Simulation summary

B2 PrMg by r2SCAN => superconducting critical temperature Tc at μ* = 0.10 without 4f magnetic moments 1.7 K, superconducting critical temperature Tc at μ* = 0.16 without 4f magnetic moments 0.63 K
K2GeF6 (P-3m1), at 300 K by r2SCAN => 50% thermal conductivity accumulation frequency at 100 nm grain size 63 cm⁻¹, 90% thermal conductivity accumulation frequency at 100 nm grain size 345 cm⁻¹
Bi2 S3 Sb2 (R-3m), holes by HSE06 + spin-orbit coupling => Seebeck coefficient at 900 K and a carrier concentration of 1e+18 cm⁻³ -32 μV K⁻¹, Seebeck coefficient at 900 K and a carrier concentration of 1e+19 cm⁻³ 2 μV K⁻¹, Seebeck coefficient at 900 K and a carrier concentration of 1e+20 cm⁻³ 161 μV K⁻¹, Seebeck coefficient at 900 K and a carrier concentration of 1e+21 cm⁻³ 64 μV K⁻¹
Ga1 In1 S2 Se1 (Cmc21), T = 300 K by r2SCAN+rVV10 => lattice thermal conductivity along the a axis 6.7 W/m-K, κph ∥ b 1.1 W/m-K, lattice part of the thermal conductivity along c 5.9 W/m-K